We ran r²SCAN+rVV10 on HCl-adsorbed a-Al2O3 (5.4 HCl/nm², initially bare surface) (surface area of 1.11 nm² per cell) (remark: a rebuilt layer, which a real surface needn't reach; one patch of a glass that a learned potential made) and found that its mean Bader charge on the unmodified surface, lifted Al bonded to 2 added Cl is 2.57 e, its mean Bader charge on the modified surface, lifted Al bonded to 2 added Cl is 2.53 e, its ⟨d(Al–O)⟩ before modification (unbroken back bonds, lifted surface Al bound to 2 added Cl) is 1.719 Å and its d_avg of uncleaved aluminum–oxygen back bonds once the surface is modified (lifted surface Al carrying 2 added Cl) is 1.829 Å.
When fluorinated rutile SnO2(110), with 4.7 terminal F and 4.7 bridging F per nm², after replacing 3.1 O per nm² by 2 F each (1.29 nm² cell) is calculated with r²SCAN+rVV10 (remark: a rebuilt layer, which a real surface needn't reach; sensitive to the slab's thickness), the average Bader charge, before surface modification, on surface Sn atoms that receive 1 added F is 2.66 e, the final-state mean Bader charge of surface tin bonded to 1 added F is 2.69 e, the mean back-bond length before the modification step for surface tin that takes up 1 added F (only bonds to fluorine and oxygen that remain intact) is 2.064 Å and the avg. length of intact Sn–F/Sn–O back bonds, after modification, surface Sn with 1 added F is 2.056 Å.